{"formula": "SrPbZr2Se6", "sg": "Pmn21", "xc": "DFT-PBEsol", "remark": "doubtful: the cell and its end members may not have kept one structure", "energy of mixing from SrZrSe3 and PbZrSe3 in the Pnma structure [meV/atom]": 15.73}